We ran DFT (PBEsol) on a two-dimensional (2D) nanosheet of Sb2Te5 and found that its conduction band minimum below the vacuum level is 4.33 eV.
When the (100) surface of SrAu2SiSe4 [I222] (13.1 Å film) is calculated with r2SCAN meta-GGA, the surface energy per unit area is 0.42 J/m².
We ran r2SCAN meta-GGA on neutral antisite Y on the Mg sublattice (Y_Mg) in CaMgY2 [P4mm] (32 atoms per supercell) and found that its average DOS within approximately ±0.4 eV of the Fermi level is 1.288 states/eV per atom.
We ran DFT-LDA on the (11-20) surface of LiAuC2 [P-6m2] (13.1 Å film) (remark: doubtful: it includes the strain energy of another functional's geometry) and found that its surface energy per unit area is 0.43 J/m².
We ran DFT (PBEsol) on ZrWGe [Pnma] and found that its computed energy gap is 0.00 eV.
We ran AM05 on Zr2Al2Si2C5 [R-3m] and found that its average DOS within approximately ±0.4 eV of the Fermi level is 0.134 states/eV per atom.
We ran PBEsol+U on Ca substituting for Mg in KMg4Sb3 [P4/mmm] (1 in 16) and found that its computed widest band gap in the vicinity of the Fermi level is 0.734 eV and its computed E_LUMO − E_HOMO is 0.734 eV.
We ran TM on Ga-site Sn (Sn_Ga) (site 2 of 3) in InGa5Sb6 [P2] (1 out of 10) (remark: doubtful: it includes the strain energy of another functional's geometry) and found that its substitution energy is 0.71 eV.
When the (100) surface of In2AlN3 [I-4m2] (5.1 Å film) is calculated with DFT-LDA, the valence band maximum below the vacuum level is 5.26 eV.
We ran MS0 on Mg4CdHgSe6 [P1] (remark: doubtful: it includes the strain energy of another functional's geometry) and found that its alloy formation enthalpy from the Cc parent compounds Mg2CdSe3 and Mg2HgSe3 is 0.042 meV atom⁻¹.
We ran SG4 on Ga-site Al (Al_Ga) (5-fold site) in LaAu4Ga3 [P4/mmm] (1 out of 12) and found that its average DOS within approximately ±0.4 eV of the Fermi level is 0.438 states/eV per atom.
We ran rev-vdW-DF2 on Y2Pt2Bi [P4/mbm] (remark: doubtful) and found that its average DOS within approximately ±0.4 eV of the Fermi level is 0.424 states/eV per atom.
We ran DFT (PBEsol) on a SnHg3S4(1 0 0) slab [I-42m] (t_film = 6.0 Å) and found that its valence band maximum below the vacuum level is 5.80 eV.
When Ag-site Ni (Ni_Ag) in AgInPtO4 [Imma] (1 out of 4) is calculated with DFT (PBEsol) (remark: doubtful: the moment doesn't fit the electron count, so bands are partly filled on this k-mesh), the total magnetization of the cell is 1.167 Bohr magnetons and the largest local spin magnetic moment μ_spin is 1.199 Bohr magnetons.
We ran r2SCAN+D3(BJ)-ATM on a neutral Ga vacancy (10-fold site) in YGa3Al2 [P-3m1] (36-atom cell, from the pure elements) (remark: doubtful: it includes the strain energy of another functional's geometry) and found that its formation energy is 1.65 eV.
We ran MACE-MPA-0 (machine-learned potential) on ordered Ta0.5Nb0.5W0.5Mo0.5 [P4mm] and found that its softest optical mode frequency at q = 0 (negative if unstable) is 120.9 cm^-1.
We ran DFT (PBEsol) on ScAuSnS2Se [Cmcm] and found that its atomic volume is 22.4 Å3/atom.
We ran r2SCAN meta-GGA on HfW2TiO8 [Immm] and found that its average DOS within approximately ±0.4 eV of the Fermi level is 0.320 states/eV per atom.
When a Ba2ZnAl(11-20) slab [R3m] (t_film = 6.7 Å) is calculated with HSE06 hybrid DFT, the vacuum work function is 2.64 eV.
We ran DFT (PBEsol) on Y5W2S12 [C2/m] and found that its formation energy from the elements is -1.57 eV/atom.
When a neutral H interstitial (H_i) in Ta13W3 [Amm2] (supercell of 32 atoms, under tungsten-rich conditions) is calculated with r2SCAN meta-GGA, the formation energy is -0.52 eV.
We ran r2SCAN meta-GGA on a ScCr2Te4(0 0 1) slab [C2/m] (t_film = 12.2 Å) and found that its mean NN distance is 2.709 Å, its film thickness (nucleus to nucleus) is 11.93 Å and its min. internuclear distance is 2.618 Å.
We ran DFT (PBEsol) on a CoNiSn4(11-20) slab [R-3m] (t_film = 4.3 Å) and found that its average DOS within approximately ±0.2 eV of the Fermi level is 0.755 states/eV per atom.
When BaAu2SiS3Se [P1] is calculated with DFT (PBEsol), the Voigt–Reuss–Hill shear modulus is 11.25 GPa, the VRH Young's modulus is 30.45 GPa and the VRH Poisson's ratio is 0.354.
When Ru-site Os (Os_Ru) in V2Ru [I4/mmm] (1 out of 9) is calculated with r2SCAN+rVV10, the substitution energy is -0.13 eV.
When neutral antisite Zn on the Cd sublattice (Zn_Cd) (site 1 of 3) in ordered Mg0.2Cd0.6Zn0.2Te [Cm] (30 atoms per supercell) is calculated with r2SCAN meta-GGA, the average outward relaxation of the first-neighbor shell around the defect is -0.145 Å and the max. displacement of host atoms is 0.175 Å.
We ran r2SCAN meta-GGA on Pd-site Pt (Pt_Pd) in Y3Ir2Pd [C2/m] (1 out of 4) and found that its substitution energy is -0.68 eV.
We ran r2SCAN+SOC on neutral antisite Sc on the Al sublattice (Sc_Al) in Sc3PtGa2Al3 [P-62m] (27 atoms per supercell) (remark: doubtful: the average over energy may be far from the value at the Fermi level itself, and can even change the other way) and found that its average DOS within approximately ±0.4 eV of the Fermi level is 0.316 states/eV per atom.
When Hf-site Bi (Bi_Hf) in ordered Hf0.5Zr0.25Ti0.25Se2 [C2/m] (1 out of 8) is calculated with HSE06+D3(BJ), the computed widest band gap in the vicinity of the Fermi level is 0.787 eV and the computed E_LUMO − E_HOMO is 0.000 eV.
When S-site Bi (Bi_S) (site 1 of 2) in SnHgS2 [P3m1] (1 out of 18) is calculated with optB86b-vdW (remark: doubtful), the total magnetization of the cell is 0.480 Bohr magnetons and the largest local spin magnetic moment μ_spin is 0.133 Bohr magnetons.
When ordered In0.4Al0.6P0.4As0.6 [Imm2] is calculated with SevenNet-0 (machine-learned potential), the atomic volume is 24.5 Å3/atom.
We ran r2SCAN+rVV10 on the neutral Nb vacancy (V_Nb) (next to 8 Nb) in Nb3Mo [P4/mmm] (supercell of 32 atoms, under molybdenum-rich conditions) and found that its formation energy is 2.63 eV.